r²SCAN predicts that the recoil ejection of W from the surface of clean W(110) surface after addition of 10.6 O/nm² (kick along the outward normal to W, 10 W-W and 3 W-O bonds to the surface, 1.16 Å below the highest atom, 0.85 nm² cell at 0 K) has a mean d_W-W to the surface prior to the kick of 2.92 Å, a pre-kick mean W-O bond length to the surface of 2.05 Å, a pre-kick Bader charge of the kicked W of 0.91 e, an average QTAIM charge of the O atoms directly bonded to it before the impulse of -1.01 e and an average QTAIM charge of the W atoms directly bonded to it before the impulse of 0.40 e.